First-principles data

| Crystal | Space group | System | Theory | Result |
|---|---|---|---|---|
| Ti₂Pt₂NiCuAl₂ | P4̄m2, no. 115 | ε = -3% along [001], all other strain components zero | DFT-PBEsol | mean distance to the nearest neighbour 2.591 Å; shortest distance from Ni to its first shell of neighbours 2.583 Å; longest distance from Ni to its first shell of neighbours 2.599 Å |
| Mo₄AlSnC₂ | P6̄m2, no. 187 | lattice fixed to that of Nb₄AlSnC₂ | DFT (r2SCAN) | mean distance to the nearest neighbour 2.357 Å; mean distance from the Mo site to its 3 nearest neighbours 2.151 Å |
| Al₄CO₄ | Cmc2₁, no. 36 | (001)-plane biaxial strain: +1%, cell clamped out of plane | DFT (r2SCAN) | mean distance to the nearest neighbour 1.809 Å; shortest distance from C to its first shell of neighbours 1.911 Å; longest distance from C to its first shell of neighbours 1.969 Å |
| KLiPdF6 | P312 | on the lattice of RbLiPdF6 | DFT (r2SCAN) | mean distance to the nearest neighbour 2.031 Å; mean distance from the K site to its 6 nearest neighbours 2.758 Å |